Simulation summary

When the (001) facet of radium nitrate (space group Pnma, #62) is calculated with r2SCAN+rVV10, the ionization potential is 6.81 eV.

We ran r2SCAN+rVV10 on the (101) facet of Ru2LaB2 (space group Fddd, #70) and found that its work function is 3.63 eV.

When Ti2TaO2N (space group P3121) is calculated with r2SCAN, the shear modulus is 160 GPa and the Young's modulus is 396 GPa.

When AgSb2Te3Cl (space group P21/m) is calculated with r2SCAN+rVV10, the magnetic moment is 0.00 μB/atom.

We ran r2SCAN+rVV10 on Ag3La3Sb4 (space group I-43d, #220) and found that its magnetic moment is 0.00 μB/atom.

When InAl2AsP2 (space group Cmc21) is calculated with r2SCAN+rVV10, the volume is 22.7 Å³/atom.

When the (11-1) facet of InAgSi2O6 (space group C2/c, #15) is calculated with r2SCAN, the ionization potential is 6.18 eV.

We ran r2SCAN on Ga2TiMgB3 (space group R-3m, #166) and found that its magnetic moment is 0.00 μB/atom.

We ran HSE06 on TaTi12Zr3Cs8AsO35 (space group P1, #1) and found that its computed band gap is 2.44 eV.

We ran r2SCAN on CdMg4S5 (space group I4/m, #87) and found that its density is 3.37 g/cm³, its energy above competing phases is 30 meV/atom and its cohesive energy is 3.74 eV/atom.

We ran r2SCAN+rVV10 on the (011) facet of InBiBa2S5 (space group Pnma, #62) and found that its surface energy is 0.38 J/m2.

When ZnRhNiCo (space group F-43m, #216) is calculated with r2SCAN, the formation energy is -0.12 eV/atom.

We ran r2SCAN on NiHf2 (space group I4/mcm, #140) and found that its bulk modulus is 139 GPa.

We ran HSE06 on CsDyMgSe3 (space group Cmcm) (remark: 4f levels left out) and found that its computed least direct gap is 3.34 eV and its computed band gap with spin-orbit coupling is 3.14 eV.

When Zn2Co2N (space group P4/mmm, #123) is calculated with PBEsol, the volume is 10.8 Å³/atom.

We ran r2SCAN+D3 on Ba6N (space group Pnma) (remark: the magnetic order is undecided) and found that its largest atomic moment is 0.06 μB, its magnetisation is 0.03 T and its size of the spin polarisation at Fermi level is 7 %.

When Be3ZnSe4 (space group I-42m, #121) is calculated with r2SCAN+rVV10, the formation energy is -0.90 eV/atom.

We ran r2SCAN on the (101) facet of Zn3Ir2Nb2Mg (space group I-42d, #122) (remark: may be polar) and found that its surface energy is 2.07 J/m2.

When In2TaHf3B6 (space group P3m1, #156) is calculated with r2SCAN, the volume is 12.9 Å³/atom.

When the (100) surface of Cs2CrO4 (space group Cmc21) (no spin) is calculated with r2SCAN, the surface energy is 0.25 J/m2.

We ran r2SCAN+U on MnTi6SnO16 (space group Cmm2) and found that its bulk modulus is 229 GPa.

We ran HSE06 on Al4La4BaLi10SiO20 (space group Cm, #8) and found that its computed band gap is 6.48 eV.

When sodium bismuthate(V) (space group P-31c, #163) is calculated with HSE06, the formation energy is -1.08 eV/atom.

We ran r2SCAN+rVV10 on BaBi2Se4 (space group R-3m) and found that its density is 6.69 g/cm³, its energy above competing phases is 100 meV/atom and its cohesive energy is 3.51 eV/atom.